According to DFT-r2SCAN, La₁₁Mn₃C₁₈ (space group R3̄, no. 148) has a formation energy of -0.38 eV/atom.
At the DFT-r2SCAN level, Ni2IrGa (space group P4/mmm) shows a formation energy of -0.24 eV/atom.